Li2 Mn1 Se4 Sn1 (space group I$\bar{4}$, tetragonal), (001)-plane biaxial strain: +1.5%; RS-DDH; theoretical band gap: 2.7 eV [lab value: unstrained Li2 Mn1 Se4 Sn1 (orthorhombic): band gap 2.03 eV]